Computed values

crystal & case & functional & magnetic moment enclosed by the atom-centred spheres of the CuCl at a simulation time of 150.13 fs [μB] & magnetic moment enclosed by the atom-centred spheres of the CuCl at a simulation time of 181.39 fs [μB] & magnetic moment enclosed by the atom-centred spheres of the CuCl at a simulation time of 221.58 fs [μB] & magnetic moment enclosed by the atom-centred spheres of the CuCl at a simulation time of 270.7 fs [μB] \\
\hline
clean Cu(111) surface after addition of 9.1 Cl/nm² & recoil ejection of CuCl from the surface, outward-normal kick to the whole CuCl group incl. shared ligands, 9 Cu-Cu, 2 Cu-Cl and 2 Cl-Cu bonds to the surface, Cu 1.60 Å below the highest atom, 0.66 nm² cell, 0 K, single trajectory at 5.297 eV recoil & r2SCAN molecular dynamics & 0.00 & 0.00 & 0.00 & 0.00 \\